| formula | symmetry | theory | magnetic moment [μB/atom] |
|---|---|---|---|
| Ba3FeNb2O9 | C2/m | DFT (r2SCAN) | 0.27 |
| Cs2Fe2As2O9 | P-1, no. 2 | DFT (r2SCAN) | 0.00 |